a free-standing HfO2 slab (parent phase: polar orthorhombic Pca21, orientation: (101), cation layers: 6) (polar axis along c, 3 H2O adsorbed on each surface and 1 H⁺ transferred from the positive to the negative surface per 36 Å² cell) was studied in r2SCAN+rVV10 (remark: not checked against measurements), where its film-center polar displacement along the bulk polar direction divided by the bulk polar displacement equals 110 %, its magnitude of the lateral cation–anion polar displacement at the film's mid-thickness equals 0.213 Å and its polar displacement Δz (cation minus anion) in the central layers of the slab, toward the positive surface equals 0.232 Å.
a free-standing Hf0.5Zr0.5O2 slab (parent phase: polar orthorhombic Pca21, orientation: (110), cation layers: 8) (polar along c, Hf and Zr ordered in alternate layers, after adsorption of 1 H2O on each face of the 37 Å² cell) was studied in r2SCAN+rVV10 (remark: not checked against measurements), where its film-center polar displacement along the bulk polar direction divided by the bulk polar displacement equals 91 %, its magnitude of the lateral cation–anion polar displacement at the film's mid-thickness equals 0.263 Å and its size of the out-of-plane polar shift between the cation and anion sublattices in the middle of the film equals 0.000 Å.